Calculated properties

With PBE0-D3(BJ), we obtain for gaseous [Sc(NH2)3]2 a min. d(Sc-N) (central atom–ligand) of 1.999 Å, a longest Sc–N distance from central atom to ligand of 2.192 Å, an IAO charge on the central Sc of 1.36 e, a Bader charge of the central Sc atom of 2.03 e and a separation of the two central atoms of 3.272 Å.